NaBeSb (P$\bar{6}$m2)
functional: GGA-PBEsol
bulk modulus K: 37 GPa

HfTaRh$_6$ (P4/mmm)
functional: PET-OMat-S (machine-learned potential)
bulk modulus K: 239 GPa

K$_2$AuCoO$_4$ (Pm)
functional: SevenNet-0 (machine-learned potential)
bulk modulus K: 37 GPa

ordered Hg$_{0.2}$Zn$_{0.8}$Se$_{0.8}$Te$_{0.2}$ (Imm2)
functional: PET-MAD-S 1.6 (machine-learned potential)
bulk modulus K: 55 GPa

FeWF$_6$ (Fm$\bar{3}$m)
functional: PET-OMat-S (machine-learned potential)
bulk modulus K: 74 GPa

ordered Cd$_{0.25}$Hg$_{0.5}$Zn$_{0.25}$S$_{0.25}$Te$_{0.75}$ (Amm2)
functional: GGA-PBEsol
bulk modulus K: 45 GPa

ScAu$_2$Zn (P4/mmm)
functional: MACE-MPA-0 (machine-learned potential)
bulk modulus K: 96 GPa

InSiP (R3m)
functional: r²SCAN
bulk modulus K: 74 GPa